Computed values

With r2SCAN+rVV10, we obtain for a sheet of TlI (in-plane εxx = εyy = +1.5%) a min. optical phonon freq. at Γ (imag. as negative) of 20.02 cm-1.
When Ir (Fm-3m) is measured, the shear modulus is 214 GPa, the Young's modulus is 527 GPa (dynamic), the C11 is 599.47 GPa (single crystal, 298 K) and the C12 is 242 GPa (single crystal, 300 K). With GGA-PBEsol, we obtain for fcc Ir [Fm-3m] a DOS near EF (about ±0.2 eV) of 0.890 states/eV per atom, a Fermi velocity averaged over the Fermi surface of 8.065 10⁵ m/s, a shear modulus (VRH average) of 245.2 GPa, a modulus of elasticity (Hill average) of 608.5 GPa, an elastic stiffness c11 of 650.4 GPa and an elastic stiffness c12 of 262.0 GPa.
Calculations on TlKH2O2 [Amm2] (P = 6 GPa) with PBE+D3(BJ) yield a computed minimum direct energy gap of 2.081 eV.
Calculations on InAlO3 [C2/m] with GGA-PBEsol (remark: without LO-TO splitting) yield a highest phonon wavenumber at q = 0 (without LO–TO splitting) of 773 cm-1.
With GGA-PBE, we obtain for FeCo3S8 [R-3] (+2% biaxial strain in the (0001) plane) a DOS near EF (about ±0.4 eV) of 0.440 states/eV per atom, a spin polarisation of the electronic states near the Fermi level of 58.43 %, a maximum local spin moment of 0.880 μ_B, a strain-induced change in total energy of 8.083 meV per atom and an average in-plane stress (σxx + σyy)/2 (tensile > 0) of 4.672 GPa.
With GGA-PBE, we obtain for Sc2GeHfO7 [Cm] a harmonic mean of the directional hole effective masses of 3.307 m_e.
Calculations on a sheet of ZrSe2 (+3% in-plane uniaxial strain perpendicular to the shortest lattice vector) with GGA-PBE yield a valence band maximum below the vacuum level of 5.52 eV.
With GFN1-xTB (tight binding), we obtain for ordered GaP0.2As0.8 [I-4] ((001) biaxial strain, ε∥ = +1.5%, ε⊥ = 0) a strain-induced change in total energy of 4.210 meV per atom and an average in-plane stress (σxx + σyy)/2 (tensile > 0) of 1.836 GPa.